1. LiCu₃Re₆Te₃S₈ (R3̄c): DFT-r2SCAN cell volume per atom 22.6 Å3/atom
2. GeSeS (P2₁/c): DFT-r2SCAN calculated density 3.51 g/cc, energy relative to the most stable decomposition products -6 meV atom⁻¹; vs experimental value: GeSeS (α): density = 4 g/cm³
3. CrVBrClF₄ (P2/m): a learned potential, on a structure that the potential relaxed and DFT didn't V_MLIP (MLIP-relaxed geometry, not DFT-relaxed) 17.22 Å3/atom, ΔEf with both energy and relaxation from an ML potential instead of DFT -2.403 eV per atom, MLIP energy above competing phases (MLIP-relaxed structure, no DFT relaxation) 70 meV atom⁻¹
4. In₂TiSe₅ (P1̄): an optimally tuned hybrid (PBE-based) tuned SR EXX fraction 24.7 %, position variance ⟨r²⟩ − ⟨r⟩² of the tuning Wannier function 2.63 Å²
5. Be4O3(SeO4) (P1): DFT-r2SCAN E_form -2.11 eV per atom
6. TaV2O6 (P41): r2SCAN+U shear modulus of elasticity 113 GPa, modulus of elasticity in tension 290 GPa
7. Ca3Pd2O6 (C2/c): DFT-r2SCAN computed bandgap 1.74 eV
8. TeS (P3₂21): r2SCAN+D4 B0 18 GPa
9. HfZrO4 (I-4m2): DFT-r2SCAN shear modulus of elasticity 43 GPa, modulus of elasticity in tension 120 GPa
10. Ba₄Bi₂Te (I4̄2d), (310)-oriented surface: r2SCAN+rVV10 (remark: may be polar) surface energy σ 0.65 J/m²
11. ordered MgBe₄Se₃.₅S₁.₅ (P4̄m2): r2SCAN+rVV10 cell volume per atom 17.8 Å3/atom
12. La₄NiOs₆Pt (R3̄m): DFT-r2SCAN calculated density 14.22 g/cc, cohesive energy per atom 6.50 eV per atom, density of states at the Fermi energy 0.433 per eV per atom
13. ZnBe₂Te₃ (Cc): DFT-r2SCAN shear modulus of elasticity 36 GPa, modulus of elasticity in tension 88 GPa
14. MgNiO₃ (R3̄): r2SCAN+U calculated density 4.68 g/cc, energy relative to the most stable decomposition products 78 meV atom⁻¹
15. Pt₂Ga₃ (P6₃/mmc), (0001)-oriented surface: DFT-PBEsol work function Φ 4.06 eV
16. NdAlO3 (R-3c), (01-18) surface: r2SCAN+rVV10 surface energy σ 2.01 J/m²